Calculated properties

Crystal; System; Theory; Mean length of its Si-N bonds to the surface (before the kick) [Å]; Si-F bond length within the group (before the kick) [Å]; Total Bader charge of the group before recoil [e]; q_Bader of the kicked Si (before the kick) [e]; pre-recoil average Bader net charge of the nitrogen atoms bonded to it [e]
β-Si3N4(0001) with 6.0 F and 6.0 NH per nm²; recoil ejection of SiF from the surface, kick 25° from the outward normal at a random open azimuth to the group SiF as a whole, which has 3 Si-N bonds to the surface and whose Si lies 1.28 Å below the highest atom, 1.50 nm² cell at 0 K; r²SCAN; 1.71; 1.60; 2.27; 3.13; -2.20